With r²SCAN, we obtain for AlB2-type titanium diboride (P6/mmm) a N(E) within ~0.4 eV of EF of 0.127 states/eV per atom.